First-principles data

Task: estimate the r2SCAN result for the (116) surface of NbIr2 (I41/amd).
Answer: vacuum work function 5.00 eV

Task: estimate the r2SCAN result for the (110) facet of antiperovskite InNd3N (Pm-3m, cubic).
Answer: vacuum work function 2.32 eV